{"formula": "amorphous indium zinc oxide with an atomic In:Zn ratio of 2:1", "case": "In atom (with a share of the trapped electrons; neighbours O at 2.08, 2.09, 2.13 and 2.33 Å; nearest metal In at 2.89 Å; 1.95 Å from the defect) at an O vacancy with one H 3.3 Å away (charge -1; as H on metal; the missing O was bonded to 3 In and 1 Zn; the metals nearest to the vacant site are In at 1.8 Å, In at 1.9 Å, In at 2.0 Å, In at 3.4 Å and In at 3.5 Å)", "xc": "r²SCAN ΔSCF", "remark": "not checked against measurements; a learned potential made the glass; metals trap two of the electrons, and in HSE06 such forms are almost never as stable as charge +1; without the cell's charged background, about 0.2 eV higher per unit of positive charge", "EB(In 3d) − ⟨EB(In 3d, defect-free film)⟩ [eV]": -0.35}
{"formula": "amorphous multicomponent oxide with In, Ga and Zn cations in a mole ratio of 2:1:2", "case": "metal atom (of those within 4 Å) whose 1s level changes most at interstitial H (charge +1)", "xc": "LAK ΔSCF on r²SCAN geometries", "remark": "not checked against measurements; a learned potential made the glass; without the cell's charged background, about 0.2 eV higher per unit of positive charge; some sites include a lasting rearrangement of the glass", "average In 3d binding energy shift for 12 sites occupied by In, with respect to the In average in the defect-free film [eV]": 0.31, "lower end of the range of In 3d binding-energy shifts ΔEb at 12 In sites (zero at the In mean of the film without defects) [eV]": -0.10, "Eb(In 3d, highest of 12 In sites) − Eb(In 3d, defect-free film mean) [eV]": 0.67, "ΔEB(In 3d) relative to the In average in the defect-free film (mean of the 6 sites coordinated to 5 O) [eV]": 0.38, "ΔEB(In 3d) relative to the In average in the defect-free film (mean of the 5 sites coordinated to 6 O) [eV]": 0.16}